Simulation summary

formula; case; method; remark; result
HfCl4 adsorbed on β-Si3N4(0001) with 6.0 Cl and 6.0 NH per nm²; coverage 0.67 per nm², intact; RPA@PBEsol//r2SCAN+rVV10; not checked against measurements; adsorption energy (negative if bound) -0.29 eV
N/m-HfO2(001) (bare surface); coverage 0.95 per nm²; rev-vdW-DF2//r2SCAN+rVV10; "not checked against measurements; the surface is metastable, as it has a lower form; a bond of the surface opens"; "adsorption energy (negative if bound) -2.75 eV; adsorption energy (against half a free N2 molecule) 2.40 eV"
NH3(ads) on Ir(111) with an initial acetylacetonate coverage of 1.9 per nm²; 1.61 nm² cell, acac: acetylacetonate; r2SCAN+rVV10//rev-vdW-DF2; the same calculation in rev-vdW-DF2 missed its lab check on clean surfaces; adsorption energy (negative if bound) -1.60 eV
AlMe3 adsorbed on Ru(0001), with a full layer of H in fcc hollows; coverage 0.99 per nm², intact; vdW-DF2; "not checked against measurements; counts from the monomer, though the vapour can be largely dimers"; adsorption energy (negative if bound) -0.47 eV
HNMe2 adsorbed on Si(111), with one CH3 on each top Si atom; coverage 0.87 per nm², intact; HSE06-D3//r2SCAN+rVV10; not checked against measurements; adsorption energy (negative if bound) -0.28 eV
CH3CH2CH2CH3 on Al/Ni-terminated NiAl(110); -; rev-vdW-DF2; this method missed its lab check; "adsorption energy (negative if bound) -0.35 eV; formation energy (against CH4(g) and H2(g)) 1.60 eV"
Ni(tmeda)Cl2 adsorbed on Ni/Si-terminated NiSi(111) precovered with 2.6 Si per nm²; 1.54 nm² cell, tmeda: tetramethylethylenediamine; RPBE//rev-vdW-DF2; "the same calculation in rev-vdW-DF2 missed its lab check on clean surfaces; an adsorbed state may be short-lived; may be bound too weakly, as this method favours another spin"; adsorption energy (negative if bound) -0.19 eV
Co2(CO)8/CoSi2(111), clean surface, Si-Co-Si trilayer termination; coverage 0.91 per nm², intact; r2SCAN+rVV10; "not checked against measurements; at best metastable, as a reacted form is lower in r2SCAN+rVV10"; adsorption energy (negative if bound) -1.20 eV
H2O adsorbed on AlN(0001) with NH2 on 3/4 of the top Al atoms and NH3 on the remaining 1/4; coverage 1.00 per nm², intact; r2SCAN+rVV10; "not checked against measurements; the slab has an unscreened polarization field"; adsorption energy (negative if bound) -0.36 eV
SiH2 adsorbed on hydroxylated α-Al2O3(0001), with 15.3 bridging OH per nm²; coverage 0.73 per nm², intact; HSE06-D3//r2SCAN+rVV10; not checked against measurements; adsorption energy (negative if bound) -2.06 eV
Co(acac)3 adsorbed on α-cristobalite SiO2(101) with 4.9 single silanols per nm²; coverage 0.61 per nm², intact; ωB97M-V//r2SCAN+rVV10; the same calculation in r2SCAN+rVV10 missed its lab check; adsorption energy (negative if bound) -1.49 eV
CF4/c-TaN(100), clean surface, distorted; coverage 0.65 per nm², intact; vdW-DF2; "the same calculation in r2SCAN+rVV10 missed its lab check; the thin slab distorts; the surface is metastable, as it has a lower form; at best metastable, as a reacted form is lower in r2SCAN+rVV10"; adsorption energy (negative if bound) -0.20 eV